crystal; space group; theory; remark; result
KGe30MoTe8Se24; Cm; r²SCAN+rVV10; -; "crystallographic density Dx 5.52 g/cm3; energy relative to competing phases 94 meV per atom; E_coh per atom 3.50 eV per atom"
ScZr2Rh2 intermetallic; I4/mmm; DFT-r2SCAN; -; net magnetic moment μ 0.00 μB per atom
olivine-type CaYGaO4; -; HSEsol; -; heat of formation -3.03 eV per atom
ZrNi8Zn5Ga2Al2; Amm2; DFT-r2SCAN; -; bulk modulus K 149 GPa
magnesium cobalt oxide (Mg7Co2O9); C2/m; DFT-HSE06; -; "max. atomic moment 2.60 Bohr magnetons; saturation magnetisation μ_0M_s 0.00 T; min(E_non-FM) − EFM -46 meV per magnetic atom"
PbCu15Zn8GaSn7S32; P1; r²SCANh; -; net magnetic moment μ 0.00 μB per atom
Ge3SbTe5; P3m1; r²SCAN+rVV10; -; "crystallographic density Dx 6.31 g/cm3; energy relative to competing phases 30 meV per atom; E_coh per atom 3.12 eV per atom; total density of states (TDOS) at EF 0.43 per eV per atom"
hafnium zirconium titanium silicide (Hf2Zr2TiSi4); P4_12_12; DFT-r2SCAN; -; net magnetic moment μ 0.00 μB per atom
chalcopyrite MgGeAs2; -; r²SCAN+rVV10; -; average volume per atom 24.4 A^3/atom
KTi8Nb4TlPb2Sn3; C2/m; r²SCAN+rVV10; -; net magnetic moment μ 0.00 μB per atom
niobium nickel silicide (NbNiSi); Pnma; DFT-r2SCAN; -; bulk modulus K 222 GPa
KTiW3Si8N16; P-6m2; r²SCAN+rVV10; -; heat of formation -1.21 eV per atom
Ni2Ir3Pt3 intermetallic; P4/mmm; DFT-r2SCAN; the magnetic order is undecided; "max. atomic moment 0.97 Bohr magnetons; saturation magnetisation μ_0M_s 0.30 T; spin polarization ratio at the Fermi energy (absolute value) 29 %; min(E_non-FM) − EFM 2 meV per magnetic atom"
SrMg2Ir intermetallic; Cmcm; DFT-r2SCAN; -; net magnetic moment μ 0.00 μB per atom
Mn3Ga4 intermetallic; C2/m; DFT-r2SCAN; the magnetic order is undecided; "max. atomic moment 3.47 Bohr magnetons; saturation magnetisation μ_0M_s 0.00 T; spin polarization ratio at the Fermi energy (absolute value) 0.00 %"
Ta3N2; R-3c; DFT-r2SCAN; -; bulk modulus K 316 GPa